Simulation summary

compound & symmetry & case & method & remark & isotropic hyperfine coupling constant of ⁶⁷Zn [MHz] & axial component (A∥ − A$_{iso}$)/2 of the ⁶⁷Zn hyperfine tensor [MHz] \\
\hline
aluminum nitride & - & Ca$_\text{Al}$–Zn$_\text{Al}$ center, charge -1, spin 1/2, about Cs symmetry, nucleus: Zn with 4 N at 1.99 to 2.03 Å, part of the defect, 2.03 Å from the atom with the most spin & PBEsol on HSE06 geometries & the isotropic part lacks core polarization & -16.4 & 3.58 \\
alpha-Al2O3 & R-3c & Y on Al's site next to Zn on Al's site, charge +1, spin 1, about C1 symmetry, nucleus: Zn with 4 O at 1.87 to 2.05 Å, part of the defect, 2.51 Å from the atom with the most spin & DFT-HSE06 & the isotropic part lacks core polarization & -11.6 & -0.80 \\
IGZO & P2/m, No. 10 & W$_\text{Ga}$, Ga and Zn ordered in rows, charge +2, spin 1/2, about Cs symmetry, nucleus: Zn with 4 O at 1.92 to 2.06 Å, 3.3 Å from the atom with the most spin, mean of 2 alike & r2SCAN on HSE06 geometries & sensitive to the k-mesh; the isotropic part lacks core polarization & 0.99 & 0.09 \\
zinc oxide & - & Ag$_\text{Zn}$–In$_\text{Zn}$ center, charge +1, spin 1/2, about C1 symmetry, nucleus: Zn with 4 O at 1.95 to 1.99 Å, 3.05 Å from the atom with the most spin & DFT-HSE06 & the isotropic part lacks core polarization & -6.32 & 0.83 \\